* Na3Tl3MgI8 (R-3m): r2SCAN+rVV10 ⟨V_Bader⟩(Na) 10.2 Å^3, ⟨V_Bader⟩(Tl) 33.7 Å^3, ⟨V_Bader⟩(Mg) 6.8 Å^3, ⟨V_Bader⟩(I) 52.1 Å^3
* monoclinic Ba2Sr3Ca4 (C2/m): r²SCAN ⟨V_Bader⟩(Ba) 47.5 Å^3, ⟨V_Bader⟩(Sr) 43.2 Å^3, ⟨V_Bader⟩(Ca) 61.4 Å^3
* Cs4PCl (R-3m): r2SCAN+rVV10 ⟨V_Bader⟩(Cs) 44.0 Å^3, ⟨V_Bader⟩(P) 52.3 Å^3, ⟨V_Bader⟩(Cl) 40.9 Å^3
* orthorhombic SrRhO3 (Cmcm): r²SCAN ⟨V_Bader⟩(Sr) 14.5 Å^3, ⟨V_Bader⟩(Rh) 11.2 Å^3, ⟨V_Bader⟩(O) 11.6 Å^3
* TiVPt2 (P4/mmm): r²SCAN ⟨V_Bader⟩(Ti) 9.7 Å^3, ⟨V_Bader⟩(V) 9.9 Å^3, ⟨V_Bader⟩(Pt) 19.8 Å^3
* orthorhombic SnBr2 (Pnma): r2SCAN+rVV10 ⟨V_Bader⟩(Sn) 24.1 Å^3, ⟨V_Bader⟩(Br) 34.7 Å^3
* orthorhombic Sr2Pt8P (Amm2): r²SCAN ⟨V_Bader⟩(Sr) 16.6 Å^3, ⟨V_Bader⟩(Pt) 19.8 Å^3, ⟨V_Bader⟩(P) 13.1 Å^3
* monoclinic Mg5ZnCl12 (C2/m): r2SCAN+rVV10 ⟨V_Bader⟩(Mg) 5.4 Å^3, ⟨V_Bader⟩(Zn) 10.3 Å^3, ⟨V_Bader⟩(Cl) 29.7 Å^3